When trigonal AlSiSe₃ (No. 162) is calculated with r2SCAN+rVV10, the G is 21 GPa and the E-modulus is 53 GPa.
When trigonal TbAl₂C₂ (No. 164) is calculated with r2SCAN, the G is 130 GPa and the E-modulus is 307 GPa.
We ran r2SCAN on Mg5Ag2Sb4 (I-4) and found that its G is 21 GPa and its E-modulus is 54 GPa.
When SmNi2As2 (I4/mmm) is calculated with r2SCAN+rVV10, the G is 60 GPa and the E-modulus is 156 GPa.
We ran r2SCAN+rVV10 on trigonal CaIn₂Se₃ (No. 164) and found that its G is 23 GPa and its E-modulus is 60 GPa.
When rhombohedral TmCuO₂ (No. 166) is calculated with r2SCAN+U, the G is 40 GPa and the E-modulus is 109 GPa.
When tetragonal CuAg₂Zn₃ (No. 123) is calculated with PBEsol, the G is 28 GPa and the E-modulus is 78 GPa.
We ran r2SCAN on tetragonal PtSn₂O₆ (No. 136) and found that its G is 95 GPa and its E-modulus is 250 GPa.
When V2O3 (C2/c) is calculated with r2SCAN+U, the G is 98 GPa and the E-modulus is 255 GPa. Measurements on V2O3 (α-Al2O3 type (trigonal), R-3c) find a shear modulus of 81.2 GPa (single crystal, 298 K, Hill average, ultrasonic pulse).
When epsilon-Mn₄N is calculated with r2SCAN, the G is 91 GPa and the E-modulus is 224 GPa.
We ran r2SCAN+rVV10 on orthorhombic CsRbInSb₂ (No. 62) and found that its G is 8 GPa and its E-modulus is 21 GPa.
When beta-NaVO₃ (No. 62) is calculated with r2SCAN+rVV10, the G is 24 GPa and the E-modulus is 60 GPa.
When hexagonal Sc₂OS (No. 194) is calculated with r2SCAN+rVV10, the G is 99 GPa and the E-modulus is 242 GPa.
We ran r2SCAN+rVV10 on VReN4H4 (Pmma) and found that its G is 68 GPa and its E-modulus is 161 GPa.
When tetragonal GaV₂O₄ (No. 141) is calculated with r2SCAN, the G is 76 GPa and the E-modulus is 203 GPa.
We ran r2SCAN on monoclinic SrCa₆Pd₃O₁₂ (No. 5) and found that its G is 58 GPa and its E-modulus is 148 GPa.
When tetragonal ordered ZnGa₀.₅Al₀.₅ (No. 123) is calculated with r2SCAN, the G is 20 GPa and the E-modulus is 57 GPa.
We ran r2SCAN+U on orthorhombic Cs₅NiO₄ (No. 61) and found that its G is 6 GPa and its E-modulus is 16 GPa.
We ran r2SCAN+rVV10 on Cu3TaTe4 (P-43m) and found that its G is 25 GPa and its E-modulus is 61 GPa.
We ran r2SCAN on triclinic Cu₃In₉Se₁₄ (No. 1) and found that its G is 16 GPa and its E-modulus is 40 GPa.
We ran r2SCAN+U on orthorhombic CuTa₂O₆ (No. 60) and found that its G is 73 GPa and its E-modulus is 189 GPa.
We ran r2SCAN+rVV10 on orthorhombic Ca₄(O₂)F₆ (No. 65) and found that its G is 44 GPa and its E-modulus is 114 GPa.
When wurtzite AgBr is calculated with r2SCAN, the G is 2 GPa and the E-modulus is 7 GPa. In experiments on AgBr (Fm-3m), the shear modulus is 8.8 GPa and the Young's modulus is 25.3 GPa.
We ran r2SCAN+rVV10 on monoclinic CaSO₄ (No. 14) and found that its G is 29 GPa and its E-modulus is 74 GPa. Measurements on CaSO4 (anhydrite) find a shear modulus of 29.3 GPa (single crystal, 298 K, isotropic aggregate value). Measurements on CaSO4 (anhydrite, Cmcm) find a Young's modulus of 87 GPa.
We ran r2SCAN on cubic MgSc₇S₈ (No. 225) and found that its G is 57 GPa and its E-modulus is 144 GPa.
When tetragonal MgBe₄TeSe₄ (No. 82) is calculated with r2SCAN+rVV10, the G is 41 GPa and the E-modulus is 102 GPa.
When Zr3TaN4 (R-3m) is calculated with r2SCAN, the G is 159 GPa and the E-modulus is 402 GPa.
When tetragonal NaHgCdInTe₄ (No. 82) is calculated with r2SCAN, the G is 9 GPa and the E-modulus is 25 GPa.
We ran r2SCAN+rVV10 on hexagonal Sc₃PbBiTe (No. 186) and found that its G is 28 GPa and its E-modulus is 74 GPa.
When orthorhombic VCoSi (No. 62) is calculated with r2SCAN, the G is 122 GPa and the E-modulus is 302 GPa.
When La2S3 (Pnma) is calculated with r2SCAN+rVV10, the G is 37 GPa and the E-modulus is 95 GPa.
We ran r2SCAN on rhombohedral CdInPS (No. 160) and found that its G is 26 GPa and its E-modulus is 68 GPa.